At the DFT (r2SCAN) level, an O atom (bonded to 3 Ga at 1.83 to 1.84 Å) in a-InGaZnO4 obtained at a quenching rate of 3 K ps⁻¹ (defect-free, quenched sample 4) (remark: such values missed their lab check; a learned potential made the glass) shows a quadrupole coupling C_Q of ¹⁷O of 5.16 MHz and a field-gradient asymmetry η of 0.35.